First-principles data

Si3N4 on Si(111), Si atom (bonded to 3 N at 1.65 to 1.67 Å; 2.2 Å from the defect's centre; 2.7 Å into the amorphous Si3N4 from the interface) at an N vacancy (charge +1; 2.2 Å into the amorphous Si3N4 from the interface) in a stack | HSE06 ΔSCF (remark: atoms' shifts narrowly missed their lab check; one small model of the interface; the frozen core made Si's shifts 12% too large in test molecules) | core-level Si 2p binding-energy shift (relative to the same atom without the defect) 1.09 eV
(001)Si/SiO₂ structure at 1.5% equibiaxial compressive strain, Si atom (bonded to 4 Si at 2.33 to 2.34 Å; 2.6 Å from the defect's centre; 8.9 Å into the Si from the other interface) at interstitial H (charge -1; 9.0 Å into the Si from the interface) in a stack | PBEsol ΔSCF on HSE06 geometries (remark: atoms' shifts narrowly missed their lab check; one small model of the interface; the frozen core made Si's shifts 12% too large in test molecules) | core-level Si 2p binding-energy shift (relative to the same atom without the defect) -0.50 eV | initial-state part of the Si 2p shift (relative to the same atom without the defect) -0.46 eV | final-state (screening) part of the Si 2p shift (relative to the same atom without the defect) -0.04 eV
4H-silicon carbide, Si-on-C antisite next to a F-on-C substitution, 4H polytype, charge -1, on the C site with 4 Si at 1.89 Å, atom: Si with 4 Si at 2.17 to 2.21 Å, part of the defect | PBEsol ΔSCF on r²SCAN geometries (remark: such values missed their lab check; the frozen core may make Si's shifts 10 to 20% too large) | core-level Si 2p binding-energy shift (relative to the mean over Si's sites in the perfect crystal) -2.93 eV
SiO₂-on-Si₃N₄ structure, Si atom (bonded to 3 O at 1.65 to 1.67 Å and 1 Si at 2.38 Å; 1.4 Å from the defect's centre; 1.6 Å into the amorphous SiO2 from the interface) at an O vacancy (charge 0; 0.4 Å into the amorphous SiO2 from the interface) in a stack | PBEsol ΔSCF on HSE06 geometries (remark: atoms' shifts narrowly missed their lab check; one small model of the interface; the frozen core made Si's shifts 12% too large in test molecules; includes this model's interface dipole) | core-level Si 2p binding-energy shift (relative to the mean line inside the amorphous Si3N4 without the defect) 1.05 eV | initial-state part of the Si 2p shift (relative to the mean line inside the amorphous Si3N4 without the defect) 0.67 eV | final-state (screening) part of the Si 2p shift (relative to the mean line inside the amorphous Si3N4 without the defect) 0.38 eV
Si(110)/SiO₂/HfO₂ stack, Si atom (bonded to 3 O at 1.63 to 1.73 Å; 1.4 Å from the defect's centre; 0.9 Å into the amorphous SiO2 from the SiO2/HfO2 interface nearest the channel's upper face) at an O vacancy (charge 0; 1.0 Å into the amorphous SiO2 from the SiO2/HfO2 interface nearest the channel's upper face) in a stack | HSE06 ΔSCF (remark: atoms' shifts narrowly missed their lab check; one small model of the interface; the frozen core made Si's shifts 12% too large in test molecules) | core-level Si 2p binding-energy shift (relative to the same atom without the defect) -1.29 eV
Si₄O₅N₂/Si(001) interface, Si atom (bonded to 2 O at 1.63 Å, 1 N at 1.71 Å and 1 S at 2.10 Å; bonded to the added S; 2.7 Å into the amorphous Si4O5N2 from the interface) at an N dangling bond (backed by two Si) with S in place of the N (charge 0; 4.0 Å into the amorphous Si4O5N2 from the interface) in a stack | HSE06 ΔSCF (remark: atoms' shifts narrowly missed their lab check; one small model of the interface; the frozen core made Si's shifts 12% too large in test molecules) | core-level Si 2p binding-energy shift (relative to the same atom without the defect) 0.03 eV
SiO2 on 4H-SiC(1-100), Si atom (bonded to 2 O at 1.64 to 1.66 Å, 1 C at 1.97 Å and 1 Si at 2.48 Å; 1.4 Å from the defect's centre; 1.6 Å into the amorphous SiO2 from the interface) at an O vacancy (charge 0; 2.6 Å into the amorphous SiO2 from the interface) in a stack | HSE06 ΔSCF (remark: atoms' shifts narrowly missed their lab check; one small model of the interface; the frozen core made Si's shifts 12% too large in test molecules) | core-level Si 2p binding-energy shift (relative to the same atom without the defect) -0.47 eV
SiO₂ on InGaZnO₄ (both amorphous, model 2), Si atom (bonded to 3 O at 1.62 to 1.63 Å and 1 Si at 2.37 Å; 1.2 Å from the defect's centre; 5.2 Å into the amorphous SiO2 from the interface) at an O vacancy (charge 0; 5.7 Å into the amorphous SiO2 from the interface) in a stack | HSE06 ΔSCF (remark: atoms' shifts narrowly missed their lab check; one small model of the interface; the frozen core made Si's shifts 12% too large in test molecules) | core-level Si 2p binding-energy shift (relative to the mean line inside the amorphous SiO2 without the defect) -0.65 eV
Si2N2O on Si(001), Si atom (bonded to 1 F at 1.61 Å and 3 Si at 2.36 to 2.44 Å; bonded to the added F; 1.1 Å into the Si from the interface) at a Si dangling bond (backed by three Si) with added F (charge 0; 0.3 Å into the Si from the interface) in a stack | r²SCAN ΔSCF on HSE06 geometries (remark: atoms' shifts narrowly missed their lab check; one small model of the interface; the frozen core made Si's shifts 12% too large in test molecules) | core-level Si 2p binding-energy shift (relative to the same atom without the defect) 1.06 eV
pseudomorphic Si0.5Ge0.5 on Si(001), Si atom (bonded to 3 Si at 2.33 to 2.34 Å and 1 Ge at 2.38 Å; 2.6 Å from the defect's centre; 0.7 Å into the Si from the interface) at interstitial H (charge -1; 0.5 Å into the Si from the interface) in a stack | HSE06 ΔSCF (remark: atoms' shifts narrowly missed their lab check; one small model of the interface; the frozen core made Si's shifts 12% too large in test molecules) | core-level Si 2p binding-energy shift (relative to the same atom without the defect) -0.51 eV
cubic boron arsenide, Si-on-B substitution next to an As-on-B antisite, charge -1, atom: Si with 5 As at 2.27 to 2.52 Å, part of the defect | r²SCAN ΔSCF (remark: such values missed their lab check; one k-point can split like atoms by about 0.3 eV; the frozen core may make Si's shifts 10 to 20% too large; less sure, as charge may have moved towards the hole) | core-level Si 2p binding-energy shift (relative to Si on B's site at charge +1) -1.47 eV | final-state (screening) part of the Si 2p shift (relative to Si on B's site at charge +1) -0.22 eV